With PBE0-D3(BJ)/SMD//B3LYP-D4, we obtain for the Sn-O bond-breaking step in the wet etch of SnF3-OSi(OH)3 (cluster model of Sn silicate) by aqueous HF with H3O⁺ (3 extra explicit H2O, [preassociated etchant] = 1 M, via initial coordination of the entering group to the metal) (remark: this method missed its lab check; the change with temperature is unreliable; the metal has fewer neighbors than in many solids, so may react far more easily than its film; the metal may hold too few waters; ωB97M-V's barriers on metals are below measured ones; forms with a further bridge, which can be much lower, were left out) a log10 of the Eyring rate per bond in s⁻¹ (80 °C, 1 mol/L of preassociated etchant) of 6.3.